hydrogenated a-SiCN containing 39 atom % H (Si<sub>36</sub>N<sub>22</sub>C<sub>28</sub>H<sub>54</sub> supercell), reaction Si-N + CH3OH → Si-OCH3 + H-N of one molecule with one Si-N bond, at one 1.75 Å bond picked for a low transition state, with the attacked Si bonded to 1 H and 3 N, and the leaving N to 3 Si at angles of 113° and 122° to the bond | transition-state theory on r2SCAN+rVV10 (remark: not checked against measurements; the glass is a bond-switching model; the highest of 2 saddles; no tunnelling or back reaction) | pre-exponential factor including the ZPE term at 900 °C (log10 of the value in s⁻¹) 11.4
porous organosilicate glass (SiCOH) with two methyl groups to three Si (modelled as Si27C18O45H54), reaction Si-O + HF → Si-F + H-O of one molecule with one Si-O bond, at one 1.63 Å bond picked for a low product, with the attacked Si bonded to 3 O and 1 C, and the leaving O to 2 Si at an angle of 138° to the bond | transition-state theory on r2SCAN+rVV10 (remark: not checked against measurements; the glass is a bond-switching model; the highest of 2 saddles; no tunnelling or back reaction) | pre-exponential factor including the ZPE term at 900 °C (log10 of the value in s⁻¹) 12.0